DFT results

SevenNet-0 (machine-learned potential) gives rhombohedral CGeSiSn (R3m) (remark: doubtful: it includes the strain energy of another functional's geometry) a ΔE_f of 0.4 eV/atom. SevenNet-0 (machine-learned potential) predicts that tetragonal CdO₂Sn (P4mm) (remark: doubtful: it includes the strain energy of another functional's geometry) has a ΔE_f of -1.0 eV/atom. PBE predicts that orthorhombic Ag₃Ni₄Sn₁₁ (Amm2) has a ΔE_f of 0.0 eV/atom. AM05 predicts that tetragonal ordered Mg₀.₅Zn₀.₅SnO₂ (P4mm) (remark: doubtful: it includes the strain energy of another functional's geometry) has a ΔE_f of -1.5 eV/atom. PBE+D4 predicts that tetragonal As₂Mg₄Se (P4/mmm) (remark: doubtful: it includes the strain energy of another functional's geometry) has a ΔE_f of -0.5 eV/atom. r2SCAN gives trigonal Si₅Sn (P31m) a ΔE_f of 0.1 eV/atom. PBE+D3(BJ) gives trigonal MoNbSe₈W₂ (P3m1) a ΔE_f of -0.7 eV/atom. PBE+D3(BJ) predicts that NbSnS2Se2 (P3m1) has a ΔE_f of -0.6 eV/atom. PET-OMAD-S (machine-learned potential) gives rhombohedral IrMo (R-3m) a ΔE_f of -0.1 eV/atom. LDA gives Sn2Se3S (Cm) a ΔE_f of -0.4 eV/atom. rev-vdW-DF2 gives trigonal silicon carbide (P3m1) a ΔE_f of 0.5 eV/atom. Measurements on SiC (phase not stated) find a formation enthalpy of -65.3 kJ/mol (298 K). PBEsol gives InGaAlAs3 (P3m1) a ΔE_f of -0.3 eV/atom.